Calculated properties

Task: estimate the r2SCAN+rVV10 result for a polar o-phase (Pca21) Hf₀.₅Zr₀.₅O₂ (111) layer between two grounded Rh (111) contacts (6 cation planes thick, ordered alloy, fcc Rh strained to fit the film, abrupt single-domain model, polarization counted from cubic fluorite, with 1/2 N added for each outermost cation at its top interface, polarized toward the top interface, at the interface that the polarization points toward) (remark: not checked against measurements).
Answer: areal density of N(film)–Rh(electrode) contacts 13.3 per nm², shortest N(film)–Rh(electrode) distance 1.89 Å, average N(film)–Rh(electrode) bond length 1.98 Å, areal density of O(film)–Rh(electrode) contacts 6.6 per nm², shortest O(film)–Rh(electrode) distance 2.17 Å and average O(film)–Rh(electrode) bond length 2.18 Å